Calculated properties

transition-state theory on ωB97M-V//r²SCAN+rVV10 gives the reaction F* + aniline → NHPh* + HF on a-SiO₂ with 4.1 F/nm² (supercell area 1.45 nm², p_gas = 10 Pa) (remark: r2SCAN+rVV10 missed its lab check on sticking probabilities; one patch of a glass that a learned potential made; the slab has a lower form) an Arrhenius activation energy at 250 °C, relative to the adsorbed state of 1.40 eV, a log10[k(250 °C)/s⁻¹] for the adsorbed precursor state reacting of -1.8, a log10(k_−1/s⁻¹) for the reverse step at 250 °C of 8.4 and a log10 of the probability of reaction per gas-surface collision at 250 °C of -12.4.